When an O atom (neighbours In at 2.08 Å (which has 5 O), In at 2.18 Å (6 O), In at 2.20 Å (5 O)) in amorphous In2O3 (defect-free, quenched sample 1) is calculated with LAK ΔSCF on r²SCAN geometries (remark: not checked against measurements; a learned potential made the glass), the O 1s binding energy relative to the average for oxygen in the defect-free film is -0.02 eV.

We ran transition-state theory on optB88-vdW//r²SCAN+rVV10 (no better than guessing on published processes) on the initial uptake of SiH4 with no inhibitor on bare Si0.5Ge0.5(100), with buckled dimers (p(2×2)) versus amorphous SiO2 with 4.1 OH per nm² (precursor pressure at the surface 10 Pa) (remark: r2SCAN+rVV10 missed its lab check on sticking probabilities; first steps on ideal surfaces, not a film's selectivity; one patch of a glass that a learned potential made; the limits are for a further step that takes 1 s or no time; the slab has a lower form; this approach missed its lab check on selectivity) and found that its lower limit of [log10 R_uptake(bare SiGe) − log10 R_uptake(SiO2)] at 500 °C is 5.2, its lower limit of [log10 R_uptake(bare SiGe) − log10 R_uptake(SiO2)] at 600 °C is 3.3, its upper limit of log10(uptake rate on bare SiGe / uptake rate on SiO2) at 500 °C is 6.3 and its upper limit of log10(uptake rate on bare SiGe / uptake rate on SiO2) at 600 °C is 5.6.

We ran ωB97M-V//r²SCAN+rVV10 on the reaction [C2H5O]* + Hf(NMe2)4 → NMe2* + [C2H5O]Hf(NMe2)3 (Hf(NMe2)4 = tetrakis(dimethylamido)hafnium) at a full inhibitor layer of ethanol (bound by EtOH + OH* → C2H5O* + H2O; 4.7 per nm²) on OH-terminated amorphous Ta2O5 (4.7 OH nm⁻²) (1.27 nm² supercell) (remark: not checked against measurements; from a constrained structure, not a true saddle; one patch of a glass that a learned potential made; the products lie above the transition state; the slab has a lower form) and found that its transition-state energy relative to the separated reactants is -0.77 eV.

When gaseous GeMe3(NH2) (name: aminotrimethylgermane) is calculated with PBE0-D3(BJ)//ωB97X-D3(BJ) (remark: not checked against measurements), the vertical ionization energy is 8.83 eV and the adiabatic ionisation energy is 8.25 eV.